{"formula": "Sr3Si2As4", "sg": "C2/c", "case": "neutral As monovacancy (VAs), site 8f at 0.24 0.43 0.25, As-rich", "xc": "r²SCAN+rVV10", "unrelaxed formation energy [eV]": 3.17}
{"formula": "TiVN2", "sg": "P4/mmm", "case": "neutral Ti vacancy, Ti-rich", "xc": "r²SCAN", "unrelaxed formation energy [eV]": 4.74, "change of net moment [μB]": 0.0}
{"formula": "RbZn4B3O9", "sg": "P2/c", "case": "neutral Rb monovacancy (VRb), Rb-rich", "xc": "r²SCAN", "unrelaxed formation energy [eV]": 5.44, "change of net moment [μB]": 0.9}
{"formula": "4H-Ge", "sg": "P63/mmc", "case": "neutral vacancy (VGe), site 4e at 0 0 0.09, Ge-rich", "xc": "r²SCAN", "unrelaxed formation energy [eV]": 2.85, "change of net moment [μB]": 0.0}
{"formula": "La6P2Se3S", "sg": "C2/m", "case": "neutral S monovacancy (VS), S-rich", "xc": "r²SCAN+rVV10", "unrelaxed formation energy [eV]": 5.66}
{"formula": "Ti4Ge3Si", "sg": "P21/m", "case": "neutral Ti monovacancy (VTi), site 2e at 0.37 0.25 0.09, Ti-rich", "xc": "r²SCAN", "unrelaxed formation energy [eV]": 2.80, "change of net moment [μB]": 0.0}
{"formula": "BeAg2SiTe4", "sg": "I-4", "case": "neutral Ag monovacancy (VAg), site 2a at 0 0 0, Ag-rich", "xc": "r²SCAN+rVV10", "unrelaxed formation energy [eV]": 0.76}
{"formula": "AlGa7As8", "sg": "F-43m", "case": "neutral Ga monovacancy (VGa), site 4a at 0 0 0, Ga-rich", "xc": "r²SCAN", "unrelaxed formation energy [eV]": 4.06}
{"formula": "Sc4Sb3Te", "sg": "Cmmm", "case": "neutral Te monovacancy (VTe), Te-rich", "xc": "r²SCAN+rVV10", "unrelaxed formation energy [eV]": 4.14, "change of net moment [μB]": 0.0}
{"formula": "thortveitite-type Er2Si2O7", "case": "neutral O monovacancy (VO), site 2c at 0 0 0.5, O-rich", "xc": "r²SCAN", "unrelaxed formation energy [eV]": 6.72, "change of net moment without 4f moments [μB]": 0.0}
{"formula": "VYB4", "sg": "Pbam", "case": "neutral vanadium monovacancy (v_V), V-rich", "xc": "r²SCAN", "unrelaxed formation energy [eV]": 4.62, "change of net moment [μB]": 0.0}
{"formula": "Cu2AgTeO6", "sg": "C2/c", "case": "neutral Ag monovacancy (VAg), Ag-rich", "xc": "r²SCAN", "unrelaxed formation energy [eV]": 2.29, "change of net moment [μB]": 1}
{"formula": "B20 FeGe", "case": "neutral Ge monovacancy (VGe), Ge-rich", "xc": "r²SCAN", "remark": "ends as Fe on Ge's site beside a vacancy of Fe", "unrelaxed formation energy [eV]": 1.32, "change of net moment [μB]": 1.2}
{"formula": "AlPtCa", "sg": "Pnma", "case": "neutral Pt monovacancy (VPt), Pt-rich", "xc": "r²SCAN", "unrelaxed formation energy [eV]": 3.24, "change of net moment [μB]": 0.0}
{"formula": "MgGeAs2", "sg": "I-42d", "case": "neutral As vacancy, As-rich", "xc": "r²SCAN", "unrelaxed formation energy [eV]": 2.71, "change of net moment [μB]": 1}
{"formula": "C8H12O4", "sg": "P-1", "case": "neutral H monovacancy (VH), site 2i at 0.29 0.82 0.54, H-rich", "xc": "r²SCAN+rVV10", "unrelaxed formation energy [eV]": 2.26, "change of net moment [μB]": 1}